Computed values

AsRhZr [F-43m, No. 216] was studied in DFT (LDA), where its formation energy equals -1.06 eV per atom.
InAl5P6 [R3] was studied in DFT-HSE06, where its formation energy equals -0.66 eV per atom.
Within r²SCAN+D3(BJ), SeO2 (selenium dioxide) [Aea2, No. 41] is found to have a formation energy of -0.57 eV per atom. Experiment gives SeO2 (P42/mbc) a formation enthalpy of -56.33 kcal/mol (298 K).
Within PET-OMat-S (machine-learned potential), Al6Ga2Ru [P-62m, No. 189] is found to have a formation energy of -0.21 eV per atom.
InPO4 (indium phosphate) [F-43m, No. 216] was studied in MS-PBEl, where its formation energy equals -1.86 eV per atom.
Within PET-OMat-S (machine-learned potential), CaIrNiSi2 [I-4m2, No. 119] is found to have a formation energy of -0.77 eV per atom.
As2CuO2Y2Zn [P-4m2, No. 115] was studied in BEEF-vdW, where its formation energy equals -1.80 eV per atom.
PtPdNi2Si2 [P4mm] was studied in DFT-HSE06, where its formation energy equals -0.78 eV per atom.
Within DFT-PBEsol, Ni2RuV [P4/mmm, No. 123] is found to have a formation energy of -0.22 eV per atom.
Within r²SCAN+rVV10, CClO2Sn [C2/m, No. 12] is found to have a formation energy of -1.27 eV per atom.
Within rSCAN, Ge4SiSn5 [R3m, No. 160] is found to have a formation energy of 0.13 eV per atom.
Ag4InBi3Sb4 [Pm] was studied in optB88-vdW, where its formation energy equals 0.14 eV per atom.
AlCd2In3Y6 [I4mm, No. 107] was studied in r²SCAN+SOC, where its formation energy equals -0.53 eV per atom.
Within PBEsol+D3, Al3NP2 [Imm2, No. 44] is found to have a formation energy of -0.78 eV per atom.
AuHfZr4 [P4/mmm, No. 123] was studied in PET-OMAD-S (machine-learned potential), where its formation energy equals -0.18 eV per atom.
S4TaW2 [C2/m, No. 12] was studied in DFT-r2SCAN, where its formation energy equals -0.68 eV per atom.